{"formula": "gas-phase reaction SiMe2(OMe)2 + H2O → SiMe2(OH)(OMe) + MeOH", "xc": "PBE0-D3(BJ)", "magnitude of the transition state's imaginary frequency [cm-1]": 521, "O-H distance in the transition state (breaking bond) [Å]": 1.355, "Si-O distance in the transition state (breaking bond) [Å]": 1.877, "O-H distance in the transition state (forming bond) [Å]": 1.080, "Si-O distance in the transition state (forming bond) [Å]": 1.930}
{"formula": "rupture of the silicon-silicon bond of SiH₂-SiH₂ by the aqueous OH⁻ anion in the SiH₂(SiH₂)₃ ring used to model amorphous silicon", "case": "3 additional explicit water molecules, 1 M etchant, direct pathway without adduct formation", "xc": "ωB97M-V/C-PCM//B3LYP-D4", "remark": "this method missed its lab check", "Gibbs energy barrier at 25 °C (largest rise from the reactants or any minimum reached first) [kJ/mol]": 49.9, "log10 of the Eyring rate per bond in s⁻¹ (25 °C, 1 mol/L of etchant)": 4.1}
{"formula": "tetragonal tungsten disilicide", "sg": "I4/mmm", "case": "vacancy-mediated ruthenium diffusion, W-site species + V_W pair, chemical-potential range cut off by elemental precipitation or spontaneous vacancies, stability against other compounds not imposed", "xc": "RPBE on r2SCAN geometries", "remark": "the same calculation in r2SCAN missed its lab check; may not be converged with the cell's size; an upper bound; diffusion in real samples may be far faster", "activation energy of diffusion with equilibrium vacancies (W-rich) [eV]": 9.02, "activation energy of diffusion with equilibrium vacancies (Si-rich) [eV]": 8.11}
{"formula": "hexagonal tantalum disilicide", "sg": "P6₂22", "case": "Na in solid solution, Δμ_i ≤ 0 and vacancy E_f ≥ 0 as the only bounds on the rich limits, no limits from other compounds", "xc": "RPBE on r2SCAN geometries", "remark": "not checked against measurements", "equilibrium activation energy of diffusion as an interstitial, from its most stable site (Ta-rich) [eV]": 4.93, "equilibrium activation energy of diffusion as an interstitial, from its most stable site (Si-rich) [eV]": 4.94}
{"formula": "In₂O₃ in the amorphous phase", "case": "In atom (bonded to 5 O; to 6 O without the defect; 2.26 Å from the defect) at an O vacancy (charge 0; the missing O was bonded to 3 In; nearest metals In at 1.5 Å, In at 2.0 Å, In at 2.3 Å, In at 3.4 Å and In at 3.6 Å)", "xc": "r²SCAN", "remark": "not checked against measurements; a learned potential made the glass; it may ionize in a larger cell; with the core hole its sign may differ", "initial-state In 1s binding-energy shift (relative to its element's mean in the defect-free film) [eV]": 0.10, "initial-state In 1s binding-energy shift (relative to the same atom without the defect) [eV]": 0.46}
{"formula": "gas-phase dissociative ionization e⁻ + n-C3F7I → CF3CFCF2I + F⁺ + 2 e⁻", "case": "parent molecule: heptafluoro-1-iodopropane", "xc": "PBE0-D3(BJ)//ωB97X-D3(BJ)", "thermochemical threshold energy at 0 K [eV]": 22.12}
{"formula": "substitutional Sb on one Si site 3.1 Å below the Si-terminated PtSi(011) surface", "case": "c > a > b cell setting", "xc": "r2SCAN+rVV10 on rescaled rev-vdW-DF2 geometries", "remark": "the same calculation in rev-vdW-DF2 missed its lab check on pure metals", "substitution energy (Sb taken from gaseous SbH3 minus 3/2 H2, Si returned to solid Si) [eV]": 0.28, "segregation energy (from the like site 5.1 Å deep, negative if this site is favored) [eV]": 0.02}
{"formula": "Si2N2O", "sg": "Cmc21", "case": "F on O's site next to a vacancy of N, charge -2, atom: Si with 1 F at 1.71 Å, 2 N at 1.89 to 1.91 Å and 2 Si at 2.48 to 2.51 Å, 1.1 Å from the defect", "xc": "PBEsol ΔSCF on r2SCAN geometries", "remark": "such values missed their lab check; the frozen core may make Si's shifts 10 to 20% too large", "core-level Si 2p binding-energy shift (relative to the perfect crystal) [eV]": -2.67}
{"formula": "low-density amorphous InGaZnO₄ (5.24 g/cm³)", "case": "O atom (neighbours Ga at 1.83 Å (which has 4 O), Zn at 1.90 Å (3 O), In at 2.08 Å (6 O); 2.93 Å from the defect) at an O vacancy (charge 0; the missing O was bonded to 2 Ga and 2 Zn; nearest metals Ga at 1.5 Å, Ga at 1.6 Å, Zn at 2.5 Å, Zn at 3.3 Å and Zn at 3.6 Å)", "xc": "HSE06 on r2SCAN geometries", "remark": "such values missed their lab check; a learned potential made the glass", "quadrupole coupling C_Q of ¹⁷O [MHz]": 4.21, "field-gradient asymmetry η": 0.58}
{"formula": "the gas-phase dissociative electron attachment e⁻ + Zr(NH2) → Zr + NH2⁻", "xc": "ωB97M-V//ωB97X-D3(BJ)", "remark": "not checked against measurements; a ground state's spin is unsure; an atom's spin-orbit lowering may be too small", "thermochemical threshold energy at 0 K [eV]": 3.29}
{"formula": "dried amorphous SiO₂ surface with strained, exposed Si and a free OH density of 1.4 nm⁻²", "case": "C atom (in C6H16NSi; bonded to H, N and 2 C; one of 2 alike) of reacted SiH3(NiPr2) (split into C6H16NSi (on O) and H (on Si)), θ = 0.69 nm⁻²", "xc": "r2SCAN on r2SCAN+rVV10 geometries", "remark": "one small patch, and a learned potential made the glass; the surface is metastable, as it has a lower form; other products may be lower", "Bader charge of C (ground state) [e]": 0.41, "Bader charge of C (with the core hole, counting its charge) [e]": -0.72, "adsorbate's gain of Bader electrons with the core hole (which overstates the charge transfer)": 0.07, "range of the initial-state C 1s shifts over the like atoms (highest less lowest) [eV]": 0.13}
{"formula": "O/TiN(111) (1 ML in bulk-continuation N sites, 1/3 of the O present as OH)", "case": "Hf atom (in C6H18HfN3; bonded to 3 N, and to O of the surface) of the adsorbed product of the step O-H* + Hf(NMe2)4 → O-Hf(NMe2)3* + HNMe2, θ = 1.08 nm⁻²", "xc": "PBEsol ΔSCF on r2SCAN+rVV10 geometries", "remark": "its lab check passed, but had no case like this; an idealized termination; its calibration, in a metal, may not carry over; the product may have lower forms; the hole is probably overscreened in this small cell; less sure for a transition metal in a compound", "core-level Hf 4f7/2 binding energy (from the Fermi level, calibrated to one measured line) [eV]": 15.73}
{"formula": "Rh(MeCp)(chd) adsorbed on Rh(211)", "case": "chd: 1,3-cyclohexadiene", "xc": "detailed balance with unit sticking on optB88-vdW//rev-vdW-DF2", "remark": "the same calculation in rev-vdW-DF2 missed its lab check on binding energies", "log10 of the desorption rate constant in s⁻¹ (200 °C)": -14.2, "log10 of the desorption rate constant in s⁻¹ (300 °C)": -8.5, "log10 of the desorption rate constant in s⁻¹ (400 °C)": -4.4}
{"formula": "beta-Si3N4", "sg": "P63/m", "case": "Pt on Si's site, net spin 1 μB at charge -1 and 0 μB at charge -2", "xc": "r²SCAN", "remark": "the spin is unsure; from an extrapolated curve; such barriers missed their lab check, and real ones can be far lower", "classical capture barrier from the configuration-coordinate curves (hole capture at charge -2) [eV]": 0.88}
{"formula": "one added water molecule (whole or as two hydroxyls) in amorphous In-Zn oxide (In:Zn = 1:2)", "case": "at a site beside a void where it rests at charge 0 as two hydroxyls, with O bonded to Zn at 1.95 Å, In at 2.19 Å, Zn at 2.29 Å, and O bonded to Zn at 1.96 Å, Zn at 1.98 Å, Zn at 2.46 Å, Fermi level at the conduction band minimum, against water vapour", "xc": "r²SCAN", "remark": "a learned potential made the glass; not checked against measurements, and a related check on crystals missed; without dispersion; one site in one model", "formation energy (charge 0) [eV]": -0.94}
{"formula": "reaction CH3C(CH3)CHC(CH3)CH3* → Hdmpd* + H* on Ru(10-11)", "case": "Hdmpd: 2,4-dimethyl-1,3-pentadiene", "xc": "RPBE//rev-vdW-DF2", "remark": "not checked against measurements", "reaction energy (each species adsorbed separately) [eV]": -0.90}
{"formula": "the gas-phase ion-pair formation e⁻ + IrHCl → IrCl⁺ + H⁻ + e⁻", "xc": "B2GP-PLYP-D3(BJ)//ωB97X-D3(BJ)", "remark": "not checked against measurements", "thermochemical threshold energy at 0 K [eV]": 11.40}
{"formula": "CoSi-on-CoSi(100) thermal ALD (Co/Si-terminated starting surface, CoH(PF₃)₄ pulse then SiH₃Cl pulse)", "case": "doses: 10 Pa for 2 s then 100 Pa for 10 s, with 5 s purges", "xc": "a mean-field microkinetic model on rev-vdW-DF2 (worse than guessing on published processes)", "remark": "this model missed its lab check; growth from the precursor alone may be false; no growth of CoSi, with solid CoP favoured; that may be false, as this functional puts deposition too far uphill", "net Co growth per cycle (100 °C) [atoms/nm²]": 0.00, "net Si growth per cycle (100 °C) [atoms/nm²]": 0.00}
{"formula": "the aqueous half-reaction [Fe(C2H3N3)(H2O)5]³⁺ + e⁻ ⇌ [Fe(C2H3N3)(H2O)5]²⁺", "case": "ligand, in any protonation state: 1,2,4-triazole", "xc": "ωB97M-V/C-PCM//B3LYP-D4 with no outer waters and a literature proton hydration energy", "remark": "the same calculation in ωB97M-V/SMD missed its lab check", "standard reduction potential vs SHE [V]": 2.38}
{"formula": "hcp titanium", "xc": "RPBE", "remark": "not checked against measurements; the lattice has imaginary phonons at 295 K in one or more functionals", "product ρλ of resistivity and mean free path (constant mean free path, along a) [×10⁻¹⁶ Ω m²]": 12.8, "product ρλ of resistivity and mean free path (constant mean free path, along c) [×10⁻¹⁶ Ω m²]": 10.4, "product ρλ of resistivity and mean free path (constant mean free path, averaged over directions) [×10⁻¹⁶ Ω m²]": 11.9}
{"formula": "gaseous P(OH)3", "xc": "PBE0-D3(BJ)", "shortest P-O distance (centre to ligand) [Å]": 1.611, "longest P-O distance (centre to ligand) [Å]": 1.645, "intrinsic atomic orbital charge on the central P [e]": 1.26, "Bader charge on the central P [e]": 2.30}
{"formula": "gas-phase dissociative electron attachment e⁻ + 2-C5F8 → CF3CF2CCCF2 + F⁻", "case": "parent molecule: octafluoro-2-pentyne", "xc": "B2GP-PLYP-D3(BJ)//ωB97X-D3(BJ)", "remark": "not checked against measurements", "thermochemical threshold energy at 0 K [eV]": 1.50}
{"formula": "reaction Mo(CH2CHCH2)Cp(CO)2* → Mo(CH2CHCH)Cp(CO)2* + H* on Mo(110) precovered with 1.7 (Cp) per nm²", "case": "periodic surface cell of 1.75 square nanometres", "xc": "RPBE//rev-vdW-DF2", "remark": "an adsorbed state may be short-lived; no saddle, as the path falls straight to the products", "energy of the proposed path's top above the adsorbed reactant [eV]": 0.00}
{"formula": "substitutional nitrogen pair on neighboring S sites in opposite sublayers of substrate-free monolayer MoS₂ (2H phase)", "xc": "HSE06", "remark": "such sites, shapes and spins missed their lab check", "net spin moment (charge 0) [μB]": 0.0, "net spin moment (charge -1) [μB]": 1, "net spin moment (charge -2) [μB]": 0.0}